Simulation summary

PBEsol on HSE06 geometries gives the Hf_Si–Ge_Si pair in beta-trisilicon tetranitride (q = -1, S = 1/2, approximately C1 symmetry) (remark: this charge is never the stable one) a net spin magnetization summed over all Ge sites of 0.00 electrons, a net spin magnetization summed over all Hf sites of 0.34 electrons, a net spin magnetization summed over all N sites of 0.32 electrons and a net spin magnetization summed over all Si sites of 0.34 electrons.